First-principles data

crystal & space group & case & functional & result \\
\hline
HgCd2F6 & I4/mmm & (103) surface & band alignment in G0W0 (on r2SCAN's bands) & G0W0 ionization potential 9.83 eV; one-shot GW electron affinity at the most stable facet 4.89 eV \\
HgZn$_2$F$_6$(10$\bar{1}$1) & No. 162 & against: GaN & band alignment in G0W0 (on r2SCAN's bands) & G0W0 ionization potential 10.48 eV; depth of the G0W0 quasiparticle conduction band edge below the vacuum level 5.00 eV; G0W0 conduction band offset relative to GaN -1.53 eV; G0W0 valence band offset (hole barrier) from GaN 3.46 eV; G0W0 barrier min(Φ$_e$, Φ$_h$) for injection from GaN -1.53 eV \\
BaWS$_4$(1 0 0) & No. 82 & - & band alignment in G0W0 (on r2SCAN's bands) & G0W0 ionization potential 7.11 eV; depth of the G0W0 quasiparticle conduction band edge below the vacuum level 4.33 eV \\
TlZnGaS4 & I-4 & (100) surface & band alignment in G0W0 (on r2SCAN's bands) & G0W0 ionization potential 7.61 eV; depth of the G0W0 quasiparticle conduction band edge below the vacuum level 5.30 eV \\
PbTaF9 & C2/c & (010) surface & band alignment in G0W0 (on r2SCAN's bands) & G0W0 ionization potential 12.44 eV; one-shot GW electron affinity at the most stable facet 8.26 eV \\
Cs$_2$PdCl$_2$F$_2$(2 0 1) & No. 65 & - & band alignment in G0W0 (on r2SCAN's bands) & G0W0 ionization potential 7.65 eV; one-shot GW electron affinity at the most stable facet 2.79 eV \\
CsAs$_4$O$_6$Br(0001) & No. 191 & - & band alignment in G0W0 (on r2SCAN's bands) & G0W0 ionization potential 7.80 eV; one-shot GW electron affinity at the most stable facet 2.58 eV \\
FrSbO$_3$(0001) & No. 148 & - & band alignment in G0W0 (on r2SCAN's bands) & G0W0 ionization potential 5.46 eV; one-shot GW electron affinity at the most stable facet 0.68 eV \\
ordered Li$_2$Hg$_{0.25}$Cd$_{0.75}$Cl$_4$(4 0 1) & No. 47 & - & band alignment in G0W0 (on r2SCAN's bands) & G0W0 ionization potential 8.54 eV; one-shot GW electron affinity at the most stable facet 3.15 eV \\
BiHgZnO$_3$(1 0 $\bar{1}$) & No. 10 & - & band alignment in G0W0 (on r2SCAN's bands) & G0W0 ionization potential 5.95 eV; one-shot GW electron affinity at the most stable facet 3.75 eV \\
PbZrSi$_2$O$_8$(1 0 0) & No. 51 & - & band alignment in G0W0 (on r2SCAN's bands) & G0W0 ionization potential 9.49 eV; one-shot GW electron affinity at the most stable facet 6.02 eV \\
Li$_2$BaSnS$_4$(1 0 0) & No. 121 & - & band alignment in G0W0 (on r2SCAN's bands) & G0W0 ionization potential 7.85 eV; one-shot GW electron affinity at the most stable facet 3.52 eV \\
PtLi$_2$Cl$_6$(0001) & P-31m & - & band alignment in G0W0 (on r2SCAN's bands) & G0W0 ionization potential 9.32 eV; depth of the G0W0 quasiparticle conduction band edge below the vacuum level 4.67 eV \\
rhombohedral cadmium metastannate(0001) & - & - & band alignment in G0W0 (on r2SCAN's bands) & G0W0 ionization potential 7.61 eV; one-shot GW electron affinity at the most stable facet 4.48 eV \\
CaPbTeO6 & P312 & (0001) surface & band alignment in G0W0 (on r2SCAN's bands) & G0W0 ionization potential 7.39 eV; one-shot GW electron affinity at the most stable facet 3.47 eV \\
ordered W$_{0.5}$Mo$_{0.5}$O$_3$(0 0 1) & No. 2 & - & band alignment in G0W0 (on r2SCAN's bands) & G0W0 ionization potential 9.00 eV; one-shot GW electron affinity at the most stable facet 5.68 eV \\